First-principles data

CoAlF6 [R-3], (10-10) surface, 7.2 Å film | r2SCAN+rVV10 | maximum local spin moment: 3.214 μ_B
(100)-oriented tetragonal Cd<sub>2</sub>Hg<sub>2</sub>ZnSe<sub>5</sub> surface [I-4m2], 6.4 Å film | r2SCAN+rVV10 | calculated bandgap: 1.10 eV
(010)-oriented monoclinic RuIr<sub>2</sub>Co surface [Cm], 6.7 Å film | GGA-PBEsol | mean nearest-neighbour distance: 2.517 angstrom | z<sub>max</sub> − z<sub>min</sub> of the slab's atomic positions: 5.155 angstrom | min. internuclear distance: 2.439 angstrom
hcp Al [P63/mmc], Sn substituting for Al, 1 in 48 | r2SCAN+SOC (remark: doubtful: it includes the strain energy of another functional's geometry) | ΔE<sub>sub</sub>: 1.19 eV
rhombohedral Na<sub>2</sub>PdCl<sub>6</sub> [R-3], two-dimensional structure, 1 layer | rVV10 | energy of cleavage: 0.27 J/m2
InSbSe2 [R-3m], (11-20) surface, 14.6 Å film | r²SCAN | surface formation energy: 0.31 J/m2
La2PdPtSi2 [Pc] | r²SCAN | average DOS within approximately ±0.4 eV of the Fermi level: 0.599 states/eV per atom | E<sub>mix</sub> (ref. LaPdSi and LaPtSi, both I41md): -2.657 meV per atom
monoclinic TaS<sub>2</sub> [Cm] | mTASK | calculated bandgap: 0.00 eV
monoclinic Co<sub>2</sub>PtAl<sub>3</sub> [P2/m] | GGA-PBEsol | θ<sub>D</sub>^el: 480.4 K
Ti4Ru [R-3m], (11-20) surface, 6.6 Å film | vdW-DF-cx (remark: doubtful: it includes the strain energy of another functional's geometry) | surface formation energy: 2.40 J/m2
(001)-oriented tetragonal Sn<sub>5</sub>SSe<sub>4</sub> surface [I4/mmm], 14.8 Å film | GGA-PBEsol | surface formation energy: 0.27 J/m2
monoclinic Pb<sub>4</sub>Cd<sub>3</sub>TeS<sub>2</sub>Se<sub>4</sub> [Cm] | GGA-PBEsol | average bond length from S to its 6 closest atoms: 2.888 angstrom | average bond length from Te to its 6 closest atoms: 3.073 angstrom
Cs2GeAs2 [Ibam] | r²SCAN | calculated largest energy gap near the Fermi level: 1.195 eV | calculated energy gap between occupied and unoccupied states: 1.195 eV
hexagonal Mg<sub>4</sub>Pt<sub>2</sub>InAl [P-6m2] | r²SCAN | average DOS within approximately ±0.4 eV of the Fermi level: 0.283 states/eV per atom
orthorhombic La<sub>2</sub>AgAuGa<sub>4</sub> [Amm2] | r²SCAN | S-wave velocity of the polycrystalline material: 2.223 km s⁻¹ | θ<sub>D</sub>^el: 266.4 K
B2NP [Pmn21] | GGA-PBEsol | formation energy: -0.40 eV atom⁻¹
triclinic Ag<sub>3</sub>AsO<sub>4</sub> [P-1], neutral vacancy on the Ag sublattice (VAg) (site 1 of 4), 32-atom cell, from the pure elements | AM05 (remark: doubtful: it includes the strain energy of another functional's geometry) | formation enthalpy: 0.25 eV
PtTa2Se6, W substituting for Ta in a sheet, 1 in 6 | r2SCAN+SOC | average DOS within approximately ±0.4 eV of the Fermi level: 0.182 states/eV per atom
Hf3SiN [Cmcm], (110) surface, 12.9 Å film | optB88-vdW | average DOS within approximately ±0.2 eV of the Fermi level: 0.621 states/eV per atom
Sr2YSbO6 [P21/c], (010) surface, 11.7 Å film | r2SCAN+SOC | CBM depth below vacuum: 2.93 eV
(100)-oriented orthorhombic K<sub>2</sub>TlPO<sub>4</sub> surface [Imm2], 5.7 Å film | r2SCAN+D4 | CBM depth below vacuum: 0.31 eV
(10-10)-oriented hexagonal ZrTa<sub>2</sub> surface [P6<sub>3</sub>/mmc], 14.4 Å film | r²SCAN | average DOS within approximately ±0.2 eV of the Fermi level: 1.375 states/eV per atom
hexagonal Hf<sub>2</sub>Fe<sub>3</sub>Sn [P6<sub>3</sub>/mmc], neutral vacancy on the Sn sublattice (VSn), 36-atom cell, from the pure elements | r2SCAN+rVV10 | formation enthalpy: 3.35 eV
(001)-oriented orthorhombic Mg<sub>2</sub>YAu surface [Cmcm], 12.0 Å film | DFT-LDA (remark: doubtful: it includes the strain energy of another functional's geometry) | surface formation energy: 1.14 J/m2
trigonal TaMoSSe<sub>3</sub> [P3m1], neutral vacancy on the Ta sublattice (VTa) (next to 3 S and 3 Se), 48-atom cell | r2SCAN-L | average DOS within approximately ±0.4 eV of the Fermi level: 0.291 states/eV per atom
Ta<sub>2</sub>WTiC<sub>4</sub>, slab model of the (100) surface, about 9 Å thick, with V for the outermost Ti | MS-B86bl | WF: 3.54 eV
(101)-oriented tetragonal Ta<sub>2</sub>Ge surface [I4/mcm], 8.0 Å film | r²SCAN | mean nearest-neighbour distance: 2.594 angstrom | z<sub>max</sub> − z<sub>min</sub> of the slab's atomic positions: 6.721 angstrom | min. internuclear distance: 2.518 angstrom
Ru5Co3 [P3m1], (11-20) surface, 5.3 Å film | GGA-PBEsol | net magnetic moment μ: 0.64 μB/atom
ScPdAuZn [F-43m] | PET-OMAD-S (machine-learned potential) | polycrystalline shear modulus in the Voigt-Reuss-Hill approximation: 25.05 GPa | VRH Young's modulus: 70.49 GPa | C<sub>11</sub>: 138.4 GPa | C<sub>12</sub>: 120.1 GPa | C<sub>44</sub>: 47.69 GPa | Hill-averaged Poisson ratio: 0.407
rhombohedral HfTaC<sub>2</sub> [R-3m], neutral Ta antisite on the Hf site (TaHf), 28-atom cell | r²SCAN | average nearest-neighbor outward relaxation at the defect site: -0.030 angstrom | maximum change in position of a host atom: 0.030 angstrom
Y3PtPd2In3 [P-62m], (10-10) surface, 19.7 Å film | HSE (remark: doubtful) | average DOS within approximately ±0.2 eV of the Fermi level: 0.557 states/eV per atom
rhombohedral As<sub>2</sub>Te<sub>3</sub>, two-dimensional structure, 1 layer | MS2 | E<sub>vac</sub> − E<sub>VBM</sub>: 4.89 eV